When the reaction MoOF4 → MoOF3* + F* (opening one of the surface's Si-O bonds) on amorphous SiO<sub>2</sub> surface bearing 4.1 OH groups per nm² (1.45 nm² cell, gas at 10 Pa) is calculated with transition-state theory on ωB97M-V//r2SCAN+rVV10 (remark: r2SCAN+rVV10 missed its lab check on sticking probabilities; one patch of a glass that a learned potential made; the slab has a lower form; with estimated vibrations), the common logarithm of the forward reaction rate coefficient (per second, from the adsorbed state) at 250 °C is 5.5.